Calculated properties

formula	system	method	remark	result
gas-phase reaction BiH2(OtBu) → BiH2 + OtBu	-	ωB97M(2)//PBE0-D3(BJ)	not checked against measurements	enthalpy of bond dissociation at 298 K 236.8 kJ/mol
gas-phase reaction SnMe3(OSiH3) → SnMe3 + OSiH3	-	PBE0-D3(BJ)	not checked against measurements	enthalpy of bond dissociation at 298 K 409.0 kJ/mol; entropy of reaction at 298 K and 1 bar 150 J/(mol K)
gas-phase reaction TiF(OH)3 → Ti(OH)3 + F	-	ωB97M(2)//PBE0-D3(BJ)	-	enthalpy of bond dissociation at 298 K 558.5 kJ/mol
gas-phase reaction Ni(CO)3(NCMe) → Ni(CO)3 + MeCN	NCMe: acetonitrile	ωB97M(2)//PBE0-D3(BJ)	this method missed its lab check	enthalpy of bond dissociation at 298 K 107.9 kJ/mol
the gas-phase reaction TeCl(NMe2) → TeCl + NMe2	-	ωB97M-V//PBE0-D3(BJ)	not checked against measurements; spin-orbit coupling is treated only roughly	enthalpy of bond dissociation at 298 K 188.4 kJ/mol; Gibbs free energy of reaction at 298 K and 1 bar 139 kJ/mol; Gibbs free energy of reaction at 500 K and 1 bar 105 kJ/mol; Gibbs free energy of reaction at 700 K and 1 bar 71 kJ/mol
gas-phase reaction SnHEt3 → SnHEt2 + Et	-	r2SCAN-D4//PBE0-D3(BJ)	-	enthalpy of bond dissociation at 298 K 238.8 kJ/mol
the gas-phase reaction TiCl4(CO) → TiCl4 + CO	-	PBE0-D3(BJ)	not checked against measurements	enthalpy of bond dissociation at 298 K 4.7 kJ/mol; entropy of reaction at 298 K and 1 bar 130 J/(mol K)
the gas-phase reaction Bi(vinyl)3 → Bi(vinyl)2 + vinyl	-	CCSD(T)//PBE0-D3(BJ)	not checked against measurements	enthalpy of bond dissociation at 298 K 238.0 kJ/mol
gas-phase reaction In(NEt2) → In + NEt2	-	PBE0-D3(BJ)	not checked against measurements; spin-orbit coupling is treated only roughly	enthalpy of bond dissociation at 298 K 233.0 kJ/mol; entropy of reaction at 298 K and 1 bar 134 J/(mol K)
gas-phase reaction Zn(OH) → Zn + OH	-	ωB97M(2)//PBE0-D3(BJ)	not checked against measurements	enthalpy of bond dissociation at 298 K 184.2 kJ/mol
the gas-phase reaction Zr(CH2SiMe3)(NMe2)3 → Zr(NMe2)3 + CH2SiMe3	-	ωB97M-V//PBE0-D3(BJ)	not checked against measurements	enthalpy of bond dissociation at 298 K 327.7 kJ/mol; Gibbs free energy of reaction at 298 K and 1 bar 267 kJ/mol; Gibbs free energy of reaction at 500 K and 1 bar 224 kJ/mol; Gibbs free energy of reaction at 700 K and 1 bar 181 kJ/mol
gas-phase reaction LaCp2Me → LaCp2 + Me	-	ωB97M-V//PBE0-D3(BJ)	not checked against measurements	enthalpy of bond dissociation at 298 K 273.3 kJ/mol; Gibbs free energy of reaction at 298 K and 1 bar 237 kJ/mol; Gibbs free energy of reaction at 500 K and 1 bar 211 kJ/mol; Gibbs free energy of reaction at 700 K and 1 bar 186 kJ/mol
gas-phase reaction BiHCl2 → BiCl2 + H	-	ωB97M-V//PBE0-D3(BJ)	not checked against measurements	enthalpy of bond dissociation at 298 K 220.0 kJ/mol; Gibbs free energy of reaction at 298 K and 1 bar 187 kJ/mol; Gibbs free energy of reaction at 500 K and 1 bar 164 kJ/mol; Gibbs free energy of reaction at 700 K and 1 bar 141 kJ/mol
the gas-phase reaction CI3 → CI2 + I	-	PBE0-D3(BJ)	-	enthalpy of bond dissociation at 298 K 201.0 kJ/mol; entropy of reaction at 298 K and 1 bar 128 J/(mol K)
gas-phase reaction Zr(OMe)4(NCMe) → Zr(OMe)4 + MeCN	NCMe: acetonitrile	ωB97M(2)//PBE0-D3(BJ)	not checked against measurements	enthalpy of bond dissociation at 298 K 25.4 kJ/mol
gas-phase reaction IrCp(CO)(NCMe) → IrCp(CO) + MeCN	NCMe: acetonitrile	ωB97M-V//PBE0-D3(BJ)	not checked against measurements; a ground state's spin is unsure	enthalpy of bond dissociation at 298 K 146.7 kJ/mol; Gibbs free energy of reaction at 298 K and 1 bar 101 kJ/mol; Gibbs free energy of reaction at 500 K and 1 bar 67 kJ/mol; Gibbs free energy of reaction at 700 K and 1 bar 35 kJ/mol
the gas-phase reaction SnMe3(NHEt) → SnMe3 + NHEt	-	r2SCAN-D4//PBE0-D3(BJ)	not checked against measurements	enthalpy of bond dissociation at 298 K 264.3 kJ/mol
gas-phase reaction Cr(CO)5(CNMe) → Cr(CO)4(CNMe) + CO	CNMe: methyl isocyanide	PBE0-D3(BJ)	this method missed its lab check	enthalpy of bond dissociation at 298 K 182.2 kJ/mol; entropy of reaction at 298 K and 1 bar 182 J/(mol K)
the gas-phase reaction ZnHI → ZnI + H	-	PBE0-D3(BJ)	-	enthalpy of bond dissociation at 298 K 304.9 kJ/mol; entropy of reaction at 298 K and 1 bar 115 J/(mol K)
the gas-phase reaction Cu(hfac)(PF3) → Cu(hfac) + PF3	hfac: hexafluoroacetylacetonato	ωB97M(2)//PBE0-D3(BJ)	this method missed its lab check	enthalpy of bond dissociation at 298 K 156.4 kJ/mol
gas-phase reaction Mo(EtCp)(CO)2(NO) → Mo(EtCp)(CO)2 + NO	-	PBE0-D3(BJ)	not checked against measurements; a ground state's spin is unsure	enthalpy of bond dissociation at 298 K 337.4 kJ/mol; entropy of reaction at 298 K and 1 bar 174 J/(mol K)
gas-phase reaction AlBr3(CO) → AlBr3 + CO	-	ωB97M-V//PBE0-D3(BJ)	this method missed its lab check	enthalpy of bond dissociation at 298 K 41.7 kJ/mol; Gibbs free energy of reaction at 298 K and 1 bar 1 kJ/mol; Gibbs free energy of reaction at 500 K and 1 bar -29 kJ/mol; Gibbs free energy of reaction at 700 K and 1 bar -58 kJ/mol
gas-phase reaction In(NH2)(NMe2)2 → In(NMe2)2 + NH2	-	ωB97M-V//PBE0-D3(BJ)	not checked against measurements	enthalpy of bond dissociation at 298 K 298.2 kJ/mol; Gibbs free energy of reaction at 298 K and 1 bar 257 kJ/mol; Gibbs free energy of reaction at 500 K and 1 bar 227 kJ/mol; Gibbs free energy of reaction at 700 K and 1 bar 197 kJ/mol
the gas-phase reaction Fe(C2Me2)(CO)4 → Fe(C2Me2)(CO)3 + CO	C2Me2: 2-butyne	CCSD(T)//PBE0-D3(BJ)	a large T1 diagnostic	enthalpy of bond dissociation at 298 K 70.3 kJ/mol
the gas-phase reaction AuMe(NH3) → AuMe + NH3	-	ωB97M(2)//PBE0-D3(BJ)	this method missed its lab check	enthalpy of bond dissociation at 298 K 128.4 kJ/mol
gas-phase reaction MoCl5(OiPr) → MoCl5 + OiPr	-	PBE0-D3(BJ)	not checked against measurements	enthalpy of bond dissociation at 298 K 189.0 kJ/mol; entropy of reaction at 298 K and 1 bar 186 J/(mol K)
the gas-phase reaction SnH3(NCO) → SnH3 + NCO	-	ωB97M-V//PBE0-D3(BJ) in PySCF	not checked against measurements	enthalpy of bond dissociation at 298 K 375.5 kJ/mol
gas-phase reaction Cr(PF3)3 → Cr(PF3)2 + PF3	-	PBE0-D3(BJ)	this method missed its lab check; a ground state's spin is unsure	enthalpy of bond dissociation at 298 K 110.4 kJ/mol; entropy of reaction at 298 K and 1 bar 156 J/(mol K)
gas-phase reaction NbF3 → NbF2 + F	-	r2SCAN-D4//PBE0-D3(BJ)	not checked against measurements; a ground state's spin is unsure	enthalpy of bond dissociation at 298 K 556.9 kJ/mol
gas-phase reaction GaCl2(NiPr2) → GaCl2 + NiPr2	-	CCSD(T)//PBE0-D3(BJ)	not checked against measurements	enthalpy of bond dissociation at 298 K 321.4 kJ/mol
gas-phase reaction Ni(CO)3(N2) → Ni(CO)2(N2) + CO	-	r2SCAN-D4//PBE0-D3(BJ)	this method missed its lab check	enthalpy of bond dissociation at 298 K 129.5 kJ/mol
gas-phase reaction Zr(NMe2)4(NH2Me) → Zr(NMe2)4 + MeNH2	-	ωB97M-V//PBE0-D3(BJ)	not checked against measurements	enthalpy of bond dissociation at 298 K 56.6 kJ/mol; Gibbs free energy of reaction at 298 K and 1 bar 7 kJ/mol; Gibbs free energy of reaction at 500 K and 1 bar -27 kJ/mol; Gibbs free energy of reaction at 700 K and 1 bar -60 kJ/mol